Simulation summary

Within r²SCAN, substitutional Si on the Al site at the Σ5(310)[001] symmetric tilt grain boundary of CsCl-type NiAl (solute coverage 1.29 atoms/nm²) (remark: not checked against measurements) is found to have a segregation energy from the same sort of site in bulk NiAl (negative if bound) (most stable site) of -0.26 eV.